Task: estimate the DFT (r2SCAN) result for La2 O9 Ti3 (P21, No. 4).
Answer: lanthanum 5d occupation number per atom 1.1, VBM-referenced center of mass of the occupied La 5d partial DOS -2.23 eV, lanthanum 4f occupation number per atom 0.2, VBM-referenced center of mass of the occupied La 4f partial DOS -1.33 eV, titanium 3d occupation number per atom 2.0 and VBM-referenced center of mass of the occupied Ti 3d partial DOS -2.52 eV

Task: estimate the DFT (r2SCAN) result for Cr2 Ga1 S8 Ti2 (Imm2, No. 44).
Answer: gallium 4s occupation number per atom 1.0, barycentre of the filled part of the Ga 4s band referenced to the Fermi energy -8.88 eV, gallium 4p occupation number per atom 1.6, chromium 3d occupation number per atom 4.7, barycentre of the filled part of the Cr 3d band referenced to the Fermi energy -3.00 eV and titanium 3d occupation number per atom 2.7

Q: What does DFT (r2SCAN) give for O18 Pa5 Sr5 (P-1, No. 2)?
A: The protactinium 6d occupation number per atom is 1.6, the barycentre of the filled part of the Pa 6d band referenced to the Fermi energy is -2.87 eV, the protactinium 5f occupation number per atom is 1.5, the barycentre of the filled part of the Pa 5f band referenced to the Fermi energy is -1.46 eV, the oxygen 2p occupation number per atom is 4.7 and the barycentre of the filled part of the O 2p band referenced to the Fermi energy is -1.81 eV.

Q: What does DFT (r2SCAN) give for Eu1 O16 P4 Y3 (Cm, No. 8)?
A: The phosphorus 3p occupation number per atom is 1.0, the VBM-referenced center of mass of the occupied P 3p partial DOS is -5.06 eV, the oxygen 2p occupation number per atom is 5.0 and the VBM-referenced center of mass of the occupied O 2p partial DOS is -2.63 eV.

Task: estimate the r²SCAN+rVV10 result for Au3 Pt3 Te8 (R-3m, No. 166).
Answer: tellurium 5p occupation number per atom 4.2 and barycentre of the filled part of the Te 5p band referenced to the Fermi energy -3.95 eV

Task: estimate the DFT (r2SCAN) result for ilmenite potassium metaantimonate.
Answer: potassium 3p occupation number per atom 6.0, VBM-referenced center of mass of the occupied K 3p partial DOS -10.90 eV, antimony 5s occupation number per atom 0.7, VBM-referenced center of mass of the occupied Sb 5s partial DOS -7.12 eV, antimony 5p occupation number per atom 1.1 and VBM-referenced center of mass of the occupied Sb 5p partial DOS -3.63 eV

Task: estimate the DFT (r2SCAN) result for Hf1 Ir2 La1 Ta1 (I-4m2, No. 119).
Answer: tantalum 5d occupation number per atom 3.9, barycentre of the filled part of the Ta 5d band referenced to the Fermi energy -2.65 eV, iridium 5d occupation number per atom 7.9 and barycentre of the filled part of the Ir 5d band referenced to the Fermi energy -3.44 eV

Q: What does r²SCAN+U give for Yb2CoFeO6 (C2/m)?
A: The ytterbium 5d occupation number per atom is 1.1, the VBM-referenced center of mass of the occupied Yb 5d partial DOS is -3.63 eV, the ytterbium 4f occupation number per atom is 13.1, the VBM-referenced center of mass of the occupied Yb 4f partial DOS is -1.96 eV, the cobalt 3d occupation number per atom is 7.1 and the VBM-referenced center of mass of the occupied Co 3d partial DOS is -2.42 eV.